First-principles data

rev-vdW-DF2 run on a 5-atom In cluster on monolayer MoSe2, lowest form found, unreacted with the surface (remark: the same calculation in r2SCAN+rVV10 missed its lab check; a larger cell may hold a lower, longer shape) finished: −E_form per atom of the adsorbed cluster, relative to isolated adatoms (positive = stable) = 0.53 eV, detachment energy of one atom to an isolated adatom = 0.57 eV, E_bind per atom, free-atom reference (positive = stable) = 1.70 eV, energy to split into supported clusters of 3 and 2 atoms = 1.40 eV
GGA-PBEsol run on a 2-atom Pd cluster on Si(100)-(2×1), with one H on each dimer atom, lowest form found, including any reaction with the surface (remark: the same calculation in r2SCAN+rVV10 missed its lab check; an atom lies within the surface; it reacts with the surface, and a lower structure may well be missing) finished: −E_form per atom of the adsorbed cluster, relative to isolated adatoms (positive = stable) = -0.11 eV, ΔE per atom relative to bulk metal = 0.20 eV, E_bind per atom, free-atom reference (positive = stable) = 4.24 eV